DFT results

- freestanding (011)-oriented ZrO₂ thin film 10 cation layers thick, cut from the ferroelectric orthorhombic Pca2_1 phase, uncapped clean surfaces, c-axis polar: PBEsol on r²SCAN+rVV10 geometries (remark: not checked against measurements; includes the effect of the field from its faces' net charge; it may have no barrier to the lower form; only metastable) excess energy per surface area (mean of both faces, relative to the crystal) 1.751 J/m², energy relative to the bulk monoclinic (P21/c) phase 465.9 meV per cation